Simulation summary

Formula & Space group & Method & Remark & Undoped conductivity over relaxation time (best conducting, 300 K) [×10¹⁸ per Ω m s] & Undoped conductivity over relaxation time (best conducting, 600 K) [×10¹⁸ per Ω m s] & Undoped conductivity over relaxation time (best conducting, 900 K) [×10¹⁸ per Ω m s] & Undoped conductivity over relaxation time (second, 300 K) [×10¹⁸ per Ω m s] & Undoped conductivity over relaxation time (second, 600 K) [×10¹⁸ per Ω m s] & Undoped conductivity over relaxation time (second, 900 K) [×10¹⁸ per Ω m s] \\
\hline
Ba2Cu2ZrS5 & C2/m & r2SCAN + spin-orbit coupling & The undoped crystal's own electrons and holes change the coefficient by 10 μV/K or more up to 10¹⁹ per cm³ at 600 K and up to 10²⁰ at 900 K, and the second set's often at heavier doping and lower temperature too. Those values, of which some even have their sign reversed, hang on the gap, and on giving electrons and holes the same relaxation time. r2SCAN usually makes a gap too narrow. HSE06 gives these bands a gap of 0.95 eV & 0.0051 & 0.37 & 2.1 & 0.0021 & 0.14 & 0.69 \\